First-principles data

We ran r2SCAN on NiPu (Fd-3m, #227) and found that its net spin moment is 0.00 μB per atom.
When LiNiRhGa4 (P4/mmm) is calculated with r2SCAN, the net spin moment is 0.00 μB per atom.
When cobalt phosphoselenide (CoPSe) (P2_13, #198) is calculated with r2SCAN+rVV10, the net spin moment is 0.00 μB per atom.
We ran r2SCAN on Pd3Li2O7 (P-3c1, #165) and found that its net spin moment is 0.00 μB per atom.
We ran r2SCAN+rVV10 on TiCuS2 (R3m, #160) and found that its net spin moment is 0.00 μB per atom.
We ran r2SCAN on PdLaSi3 (I4mm, #107) and found that its net spin moment is 0.00 μB per atom.
When TcCoCl6 (P4/n, #85) is calculated with r2SCAN+U, the net spin moment is 0.00 μB per atom.
We ran r2SCAN on TmNi3In2 (R3m) (remark: 4f moments left out) and found that its net spin moment is 0.00 μB per atom.